Simulation summary

| crystal | functional | remark | result |
|---|---|---|---|
| amorphous Ge20In16Se64 | r2SCAN+rVV10 | a learned potential made the glass | gravimetric density 4.756 g/cm3; Young's modulus (Y) 22.2 GPa; average CN 2.99; average bond length d_avg 2.517 angstrom; E_form -0.342 eV per atom |
| a-Ge₄₇S₅₃ | DFT (r2SCAN) | a learned potential made the glass | low-frequency dielectric constant 17.4 |
| a-Si₀.₉₅Zn₀.₀₅O₁.₉₅ | r2SCAN with HSE06's shift | a learned potential made the glass | calculated E_Tauc 6.97 eV; refractive index (633 nm) 1.482 |
| amorphous Co₈₉Ta₁₁ alloy | DFT (r2SCAN) | a learned potential made the glass | gravimetric density 10.32 g/cm3; average CN 12.5; average bond length d_avg 2.554 angstrom; E_form 0.0785 eV per atom |
| amorphous In77Zn16Ga7 oxide | r2SCAN with HSE06's shift | a learned potential made the glass | refractive index (633 nm) 2.140 |
| a-Si₀.₆₆N₀.₂₉H₀.₀₅ (2.686 g/cc) | r2SCAN+rVV10 | a learned potential made the glass | Young's modulus (Y) 155 GPa; average CN 3.71; average bond length d_avg 2.046 angstrom; E_form -0.359 eV per atom; hydrostatic pressure 2.6 GPa |
| a-Al₂O₃-SiO₂-BaO (29.7 mol% BaO and 29 mol% Al₂O₃, balance SiO₂) | DFT (r2SCAN) | a learned potential made the glass | low-frequency dielectric constant 7.90 |
| a-Al₀.₇₄La₀.₂₆OxNy (N/(N+O) = 0.37) | DFT (r2SCAN) | a learned potential made the glass | low-frequency dielectric constant 16.3 |
| a-Ta₂O₅-TiO₂ (37.9 mol% Ta₂O₅, balance TiO₂) | r2SCAN with HSE06's shift | a learned potential made the glass | calculated E_Tauc 4.23 eV; refractive index (633 nm) 2.253 |
| amorphous B74H18N8 at 2.158 g/cm³ | r2SCAN+rVV10 | a learned potential made the glass | Young's modulus (Y) 258 GPa; average CN 5.58; average bond length d_avg 1.757 angstrom; E_form -0.0122 eV per atom; hydrostatic pressure 1.7 GPa |
| amorphous Nb64Zr36 oxide | DFT (r2SCAN) | a learned potential made the glass | low-frequency dielectric constant 23.4 |
| a-SiO₂-BaO-Ta₂O₅ (40.4 mol% BaO and 6.4 mol% Ta₂O₅, balance SiO₂) | r2SCAN with HSE06's shift | a learned potential made the glass | calculated E_Tauc 5.46 eV; refractive index (633 nm) 1.703 |
| amorphous Co73B20Cr7 | DFT (r2SCAN) | a learned potential made the glass | gravimetric density 8.190 g/cm3; average CN 12.2; average bond length d_avg 2.414 angstrom; E_form 0.0634 eV per atom |
| a-Si₀.₇₂Ca₀.₁₇Al₀.₁₁OxNy (N/(N+O) = 0.59) | DFT (r2SCAN) | a learned potential made the glass | low-frequency dielectric constant 8.94 |
| a-SnO₂-In₂O₃-HfO₂-Ga₂O₃ (19.8 mol% HfO₂, 16.7 mol% In₂O₃ and 6.8 mol% Ga₂O₃, balance SnO₂) | DFT (r2SCAN) | a learned potential made the glass | low-frequency dielectric constant 15.8 |
| amorphous Si28Te72 | DFT (r2SCAN) | a learned potential made the glass | low-frequency dielectric constant 10.6 |